With DFT-PBE, we obtain for HfLi2MgO4 [I-4m2] an atomic volume of 10.1 Å^3/atom.

Calculations on LiI [Fm-3m] (no spin) with r2SCAN+rVV10 yield an E_f of -1.36 eV per atom. When LiI (Fm-3m) is measured, the formation enthalpy is -64.8 kcal/mol (single crystal, 298 K).

Calculations on NiTeTh2 [Pnma] with DFT-PBE yield an atomic volume of 25.8 Å^3/atom.

With DFT-PBE, we obtain for MoO2Cl2 [Fmm2] an E_f of -1.50 eV per atom. As measured, MoO2Cl2 (phase not stated) has a formation enthalpy of -717 kJ/mol, or -1.49 eV/atom (298 K).